Ta4MgC2As (#187) was studied in r2SCAN+SOC, where its DOS within ~0.2 eV of EF equals 0.349 states/eV per atom.

CuAl3As2Se2 (P-4m2) was studied in HSE06, where its CBM effective mass equals 0.40 m_0.

Within rVV10, Cu2ZrTe3 (#11) is found to have a bulk modulus B of 28 GPa.

Within BEEF-vdW, Cu7Co (#139) is found to have a total magnetic moment per atom of 0.00 μB/atom.